Calculated properties

adsorbed Ru monomer on a pseudomorphic Zn double layer on Cu(100)
functional: r2SCAN+rVV10
remark: a lower site may have been missed; the adatom is metastable, as it's lower once it enters or rearranges the surface; the adatom is partly embedded, or the surface buckles under it; probably depends on the cell's size; the added element's arrangement is assumed
energy change upon incorporation by exchange with a surface atom: -1.999 eV

thermally driven atomic layer deposition of Ni$_{2}$Al$_{3}$ on the Al termination of Ni$_{2}$Al$_{3}$(10$\bar{1}$1) by alternating exposure to Ni(iPr-DAB)2 and then Al(CH$_{3}$)$_{3}$, doses: 10 Pa for 2 s then 100 Pa for 10 s, with 5 s purges, iPr-dad: 1,4-diisopropyl-1,4-diazabutadiene
functional: a mean-field microkinetic model on r2SCAN+rVV10//rev-vdW-DF2 (worse than guessing on published processes)
remark: this model missed its lab check; the precursor already loosens a ligand as it lands; the model has no sink for the precursor's carbon, so any that stays limits growth; saturation is unsure, as dense layers rebuild the surface; no growth of Ni2Al3, with solid C favoured; that may be false, as this functional puts deposition too far uphill; the co-reactant alone keeps depositing its own metal
net Al growth per cycle at 300 °C: 0.77 atoms/nm²
net Ni growth per cycle at 300 °C: 0.00 atoms/nm²

uncoated wurtzite-phase ZnO (10$\bar{1}$0), ordered monolayer of the thiol C11H25NS (R-SH → RS* + H*, R = 11-aminoundecyl, H* on a surface anion)
functional: optB88-vdW on rev-vdW-DF2 geometries
remark: this kind of calculation missed its lab check
surface density that minimises the energy per adsorbed molecule (2.98, 3.98 and 4.47 compared): 2.98 molecules/nm²

a Si vacancy near the interface of nitrided SiO2 on Si(110), 2.7 Å into the Si from interface 1, at a site bonded to 4 Si
functional: DFT-HSE06
remark: one site in one model; one charge is only metastable; a nearby site is lower; a lower state of another sort isn't counted; includes a wider rearrangement of the stack; its rebonding leaves an atom further out short of a bond; not converged with the cell's size; this method missed its lab check
+2/+1 CTL with respect to the VBM of Si: -0.10 eV
E$_{CBM}$(Si) − ε(+2/+1): 1.22 eV
thermodynamic transition level ε(+2/+1) relative to the valence band maximum of amorphous SiO$_{2}$: 3.38 eV
trap depth below the conduction band of amorphous SiO$_{2}$, +2/+1 transition: 4.09 eV

(101)-oriented α-cristobalite SiO$_{2}$ with a single-silanol surface concentration of 4.9 × 10¹⁴ cm⁻², O atom (in a molecule with no bond to the surface; bonded to C and P; one of 3 alike) of intact adsorbed PO(OMe)3, adsorbed at an areal density of 0.61/nm²
functional: PBEsol ΔSCF on r2SCAN+rVV10 geometries
remark: its lab check passed, but had no case like this
O 1s core ionization energy (relative to the vacuum level of the surface with no adsorbate, calibrated using one experimental peak): 539.39 eV
O 1s relative binding energy (substrate line set to zero): 1.45 eV

a-InZnO (In:Zn = 2:1), O atom (bonded to 4 In; 2.74 Å from the defect) at an O vacancy (charge 0; the missing O was bonded to 3 In and 1 Zn; nearest metals In at 1.6 Å, In at 2.1 Å, In at 2.4 Å, Zn at 2.7 Å and In at 3.7 Å)
functional: HSE06 on r2SCAN geometries
remark: such values missed their lab check; a learned potential made the glass; it may ionize in a larger cell
nuclear quadrupole coupling constant C_Q of ¹⁷O: 1.84 MHz

bulk CuCl [F-43m], etch reaction CuCl(s) + 2 CO(g) → CuCl(CO)2(g)
functional: ωB97M-V//r2SCAN+rVV10
remark: only r2SCAN+rVV10 has a lab check's verdict
total reaction energy per atom removed: 0.53 eV

c-In$_{2}$O$_{3}$, Ti$_{In}$-N$_{O}$, charge +1, spin 1/2, on the In site with 6 O at a mean 2.19 Å, about C1 symmetry, nucleus: Ti with 5 O at 1.90 to 2.19 Å and 1 N at 2.02 Å, part of the defect, 2.02 Å from the atom with the most spin
functional: PBEsol on HSE06 geometries
remark: this charge is never the stable one
local spin population from Voronoi analysis: -0.020 electrons

a-InGaO (In:Ga = 1:5), O atom (bonded to 1 In and 2 Ga; 3.34 Å from the defect) at interstitial H (charge +1; as a hydroxyl; nearest metals Ga at 2.3 Å, In at 2.4 Å, Ga at 2.5 Å, In at 2.7 Å and Ga at 2.8 Å)
functional: DFT-r2SCAN
remark: not checked against measurements; a learned potential made the glass; without the cell's charged background, about 0.2 eV higher per unit of positive charge; with the core hole its sign may differ
initial-state O 1s binding energy relative to the average for oxygen in the defect-free film: -0.03 eV
initial-state oxygen 1s core-electron binding energy minus that of the same atom without the defect: 0.13 eV

reactant adduct in the vapor-phase ligand-exchange step ScHCl$_{2}$ + BH$_{3}$ → ScH$_{2}$Cl + BH$_{2}$Cl, spin multiplicity 1
functional: ωB97X-D3(BJ)
ΔS with respect to the free reactants at 298 K and 1 bar: -133.2 J/(mol K)
Sc–B distance for the extra bond between the two reactants: 2.24 Å
Sc–B Mayer BO (additional inter-reactant bond): 0.59
Sc–H distance for the extra bond between the two reactants: 2.10 Å
Sc–H Mayer BO (additional inter-reactant bond): 0.24
H–B distance for the extra bond between the two reactants: 1.26 Å

adlayer of atomic Cu on Al/Cu-terminated θ-CuAl2(101), A = 1.41 nm²
functional: r2SCAN+rVV10//rev-vdW-DF2
remark: not checked against measurements; the surface itself rearranges; at best metastable in rev-vdW-DF2; lies above a mixture of thinner and denser layers in rev-vdW-DF2; may be far too high, as forms that rebuild the surface were set aside
average formation energy per adsorbed species at 14.9 per square nanometre, referred to solid copper: 0.20 eV
average formation energy per adsorbed species at 21.3 per square nanometre, referred to solid copper: 0.11 eV

a-GaZnO (Ga:Zn = 5:1), H atom (neighbours Ga at 1.65 Å (which has 4 O), Ga at 1.95 Å (3 O); nearest O at 2.55 and 2.58 Å) at an O vacancy holding one H (charge 0; as H on metal; the missing O was bonded to 3 Ga; nearest metals Ga at 1.8 Å, Ga at 1.9 Å, Ga at 2.5 Å, Ga at 3.0 Å and Zn at 3.0 Å)
functional: HSE06 on r2SCAN geometries
remark: a learned potential made the glass; this form is never the stable one in HSE06
atomic s spin population ρ$_{s}$ in the PAW sphere: 0.015 electrons

a single Ru adatom on one layer of pseudomorphic Ru on Ta(110)
functional: transition-state theory on r2SCAN+rVV10
remark: not checked against measurements; the adatom is partly embedded, or the surface buckles under it; the slab's magnetism may be an artefact; the clean slab's structure differs between functionals; the added element's arrangement is assumed; the prefactor is assumed, and may be tenfold off
jump rate per path along the easiest diffusion direction at 25 °C: 19000 s⁻¹
jump rate per path along the easiest diffusion direction at 100 °C: 1.2e+06 s⁻¹
jump rate per path along the easiest diffusion direction at 250 °C: 1.5e+08 s⁻¹
jump rate per path along the easiest diffusion direction at 400 °C: 2.4e+09 s⁻¹

the product complex of the gas-phase protolysis Ru(Me-amd)2(CO)2 + HCl → Ru(Me-amd)Cl(CO)2 + HMe-amd, singlet; HMe-amd: N,N'-dimethylacetamidine, Me-amd: N,N'-dimethylacetamidinate
functional: PBE0-D3(BJ)//ωB97X-D3(BJ)
remark: not checked against measurements
enthalpy minus the summed enthalpies of the isolated reactants, all at 298 K: -123.2 kJ mol⁻¹

non-crystalline GeO$_{2}$, reaction Ge-O + HCl → Ge-Cl + H-O of one molecule with one Ge-O bond, mean of representative bonds, n = 3
functional: r2SCAN on r2SCAN+rVV10 geometries
remark: barely checked against measurements; a learned potential made the glass; probably about 0.2 eV too low, to judge by coupled cluster on molecules; at some sites the attacked bond doesn't fully break; a higher saddle may lie on the way; at some sites a higher saddle may lie on the way
E$_{TS}$ (vs. free gas + empty glass): 0.90 eV
energy barrier relative to the most stable pre-reaction complex at the bond: 0.98 eV

non-crystalline In–Ga–Zn oxide with [In]:[Ga]:[Zn] = 1:3:2, O atom (bonded to 1 In and 2 Ga; 2.96 Å from the defect) at interstitial H (charge -1; as H on metal; nearest metals In at 1.9 Å, Ga at 1.9 Å, Zn at 2.0 Å, Ga at 3.1 Å and Ga at 3.3 Å)
functional: DFT-r2SCAN
remark: not checked against measurements; a learned potential made the glass; usually not the lowest form at this charge; without the cell's charged background, about 0.2 eV higher per unit of positive charge; with the core hole its sign may differ
initial-state O 1s binding energy relative to the average for oxygen in the defect-free film: -0.04 eV
initial-state oxygen 1s core-electron binding energy minus that of the same atom without the defect: -0.10 eV

decomposition of CH$_{3}$OH* into CH$_{2}$OH* and H* over Rh(211) with MeCp preadsorbed at 1.7 × 10¹⁴ cm⁻², A = 1.78 nm²
functional: harmonic transition-state theory on r2SCAN+rVV10//rev-vdW-DF2
remark: the same calculation in rev-vdW-DF2 missed its lab check on clean surfaces' barriers; the layer has a lower arrangement that the search missed; the slab's lower magnetic state isn't used
log10 of the forward rate constant in s⁻¹ at 200 °C: 7.9
log10 of the forward rate constant in s⁻¹ at 300 °C: 8.6
log10 of the forward rate constant in s⁻¹ at 400 °C: 9.1
log10 of the reverse rate constant in s⁻¹ at 300 °C, per site at unit coverages: 4.4

gaseous LaH(tBu)2, name: bis(tert-butyl)hydridolanthanum
functional: ωB97X-D3(BJ)
net Hirshfeld charge on the La atom: 0.66 e
net Hirshfeld charge on the single-atom hydrogen ligand of the central lanthanum: -0.31 e
Hirshfeld charge on each tert-butyl ligand: -0.17 e

Si–N bond cleavage in the silicon nitride cluster model Si(NH$_{2}$)(OH)$_{2}$-NH$_{2}$ by F⁻ with NH$_{4}$⁺ in aqueous solution, 1 M pre-complexed etchant, +3 explicit H2O, associative route
functional: PBE0-D3(BJ)/SMD//B3LYP-D4
remark: this method missed its lab check; in ωB97M-V/SMD it lies below a neighboring minimum, so is no barrier from that side
Gibbs free energy of the second transition state (H transfer) relative to the separated reactants at 25 °C: 24.1 kJ mol⁻¹

the reaction SiCl* → Cl* + Si* on Co/Si-terminated CoSi2(110)
functional: rev-vdW-DF2
remark: this method missed its lab check
transition-state energy relative to the adsorbed reactant: 0.95 eV

a-GaZnO (Ga:Zn = 1:2), O atom (bonded to 1 Ga and 3 Zn; 2.91 Å from the defect) at interstitial H (charge -1; as H on metal; nearest metals Zn at 1.7 Å, Zn at 1.8 Å, Zn at 1.9 Å, Zn at 2.6 Å and Zn at 3.3 Å)
functional: HSE06 on r2SCAN geometries
remark: such values missed their lab check; a learned potential made the glass; usually not the lowest form at this charge
nuclear quadrupole coupling constant C_Q of ¹⁷O: -2.80 MHz

monoclinic HfO2 [P21/c], Ir on Hf's site, charge -2, spin 1/2, about C1 symmetry, nucleus: Hf with 7 O at 2.04 to 2.30 Å, 3.59 Å from the atom with the most spin
functional: DFT-HSE06
remark: this charge is never the stable one
local spin population from Voronoi analysis: 0.007 electrons
p-orbital spin population in the atom's PAW sphere: 0.001 electrons
N$_{d}$↑ − N$_{d}$↓ in the atom's PAW sphere: 0.007 electrons

Zn/Zr co-substituted AlN in the layered hexagonal phase, kept flat, with cation-site fractions of 16.7% and 16.7%, respectively, ε$_{xx}$ = ε$_{yy}$ = -1% referred to the wurtzite phase's (0001) plane, one SQS realization, Al$_{32}$Zn$_{8}$Zr$_{8}$N$_{48}$
functional: r2SCAN+rVV10
mean q$_{B}$(Al): 2.51 e
mean q$_{B}$(Zn): 1.10 e
mean q$_{B}$(Zr): 2.29 e
mean q$_{B}$(N): -2.24 e

wz-ZnO with Sc and compensating vacancies on 12.5% and 6.25% of the cation lattice sites, respectively, stress-free, single Zn$_{39}$Sc$_{6}$O$_{48}$ special quasirandom structure, collective polarization reversal through the hexagonal-BN-like intermediate
functional: DFT-PBEsol
remark: the same calculation in r2SCAN+rVV10 missed its lab check; real films switch at far lower fields
homogeneous-switching coercive field from the path's steepest slope, forward: 9.8 MV/cm
intrinsic E$_{c}$ from the steepest slope of the path (backward): 6.0 MV/cm